Simulation summary

When the band of the skeletal bend at C bonded to three C, Pt and Ru (mixed with the rock of CH2 bonded to C and Ru; Pt-C stretch of CH3 bonded to Pt; the 2nd highest in wavenumber of 4 such; one mode per cell) at the reacting site after the step Pt(MeCp)Me3 → C9H15Pt* + H* (Pt(MeCp)Me3 dissociates at a C-H bond of the ring's methyl) on Ru(0001) covered by a quarter monolayer of hcp-hollow O in a (2×2) structure (simulation cell of 1.0 nm²) is calculated with rev-vdW-DF2 (remark: such values missed their lab check in r2SCAN+rVV10; the product may have lower forms), the harmonic wavenumber is 558 cm-1. When an extra Ta atom in amorphous SiO2 (charge +1, mean over cells) is calculated with r²SCAN (remark: this method missed its lab check; a learned potential made the glass; a lower path may be missing; an electronic state is unsure), the barrier to migrate 10 Å from its lowest site is 3.61 eV. When the reaction RuF* + H* → Ru* + HF* on Al/Ru-terminated RuAl(110) is calculated with harmonic transition-state theory on rev-vdW-DF2 (remark: this method missed its lab check on barriers; the saddle is only one stage's, and another may be higher; DFT didn't follow the whole path), the log10 of the forward rate constant in s⁻¹ (200 °C, per site at unit coverages) is -4.1, the log10 of the forward rate constant in s⁻¹ (300 °C, per site at unit coverages) is -1.1, the log10 of the forward rate constant in s⁻¹ (400 °C, per site at unit coverages) is 1.0 and the log10 of the backward rate constant in s⁻¹ (300 °C, per site at unit coverages) is 11.4. When an isolated [10-10] nanowire with a diameter of 0.61 nm, made of Al3 Ni2 in P-3m1, #164 (15 atoms/cell, cell formula Al9Ni6) is calculated with r²SCAN, the share of the bulk's bonds lost in the ideal cut (bonds of up to 2.91 Å) is 35 % and the share of undercoordinated atoms in the ideal cut is 93 %. We ran HSE on a complex of an iron atom occupying a gallium lattice site and a carbon atom occupying an oxygen lattice site in monoclinic Ga2O3 (charge +1, spin 2, on the Ga site with 6 O at a mean 2.00 Å and the O site with 3 Ga at a mean 1.87 Å, about Cs symmetry, nucleus: Fe with 5 O at 1.93 to 2.10 Å and 1 C at 2.09 Å, part of the defect and with the most spin) (remark: may be spin-contaminated) and found that its net spin on the atom (in its Voronoi cell) is 4.020 electrons, its net s spin on the atom (in its PAW sphere) is 0.004 electrons, its net p spin on the atom (in its PAW sphere) is 0.003 electrons and its net d spin on the atom (in its PAW sphere) is 3.969 electrons. When Nb on Zr's site next to interstitial O in monoclinic ZrO2 in P21/c (in its lowest form at each charge) is calculated with HSE (remark: not checked against measurements), the relaxation volume (charge -2, Fermi level at the valence band top) is -1.0 Å³ and the relaxation volume (charge -2, Fermi level at the conduction band bottom) is 0.2 Å³. When H-substituted rutile GeO2 (P42/mnm) ([H] = 7.5×10²⁰ cm⁻³, 1.04% of O sites) (without spin-orbit coupling, periodic arrangement of neutral dopant atoms, undoped bulk r2SCAN cell dimensions) is calculated with r²SCAN (remark: not checked against measurements), the number of free electrons per dopant is 1. We ran HISS on a complex of hydrogen in an interstitial position and a carbon atom occupying an oxygen lattice site in Hf1 O4 Zr1 in Pc, #7 (on the O sublattice with 2 Hf and 2 Zr neighbours, average bond length 2.19 Å, total magnetization 1 μB for q = 0 and 0 μB for q = -1, in a metastable structure at q = 0) (remark: one charge is never the lowest (negative U); such values missed their lab check) and found that its emission width at 0 K (electron capture at charge 0) is 0.53 eV. When a surface Hf atom (bonded to 3 O and 4 F, and to N of the adsorbate; 2.1 Å below the adsorbate-free surface's top heavy atom) beside intact adsorbed NH3 on fluorinated monoclinic HfO2(-111) with a surface F density of 18.3 × 10¹⁴ cm⁻² (θ = 0.76 nm⁻²) is calculated with HSE06 ΔSCF on r2SCAN+rVV10 geometries (remark: its lab check passed, but had no case like this; the surface is metastable, as it has a lower form; a bond of the surface opens; less sure for a transition metal in a compound), the core-level Hf 4f7/2 binding-energy shift (relative to the substrate's own line) is 1.05 eV. When an O atom (bonded to 1 In, 1 Ga and 1 Zn; to 2 In, 1 Ga and 1 Zn without the defect; 3.43 Å from the defect) at an O vacancy with one H 4.4 Å away (charge -1; as H on metal; the missing O was bonded to 3 In; the metals nearest to the vacant site are In at 1.5 Å, In at 2.2 Å, Ga at 2.5 Å, In at 2.7 Å and In at 3.5 Å) in amorphous InGaZnO_x (In/Ga/Zn molar ratio 3/1/2) is calculated with LAK on r2SCAN geometries (remark: such values missed their lab check; a learned potential made the glass; it may ionize in a larger cell; metals trap two of the electrons, and in HSE06 such forms are almost never as stable as charge +1; includes a lasting rearrangement of the glass), the quadrupole coupling C_Q of ¹⁷O is 5.08 MHz. We ran HSE on a Si vacancy defect near the (111) Si/SiO2 interface (site with 4 bonded Si neighbours, 1.9 Å into Si from interface 1) (remark: one site in one model; a nearby site is lower; a lower state of another sort isn't counted; this method missed its lab check) and found that its effective correlation energy U (charge +1) is 0.29 eV and its effective correlation energy U (charge 0) is 0.89 eV. When an ordered monolayer of the thiol C4H10S (R-SH → RS* + ½ H2, R = butyl) on pristine Ta-terminated θ-TaN (0001) surface is calculated with BEEF-vdW on rev-vdW-DF2 geometries (remark: this kind of calculation missed its lab check), the packing density with the lowest energy per molecule (out of 3.84, 4.48 and 5.38) is 3.84 molecules/nm².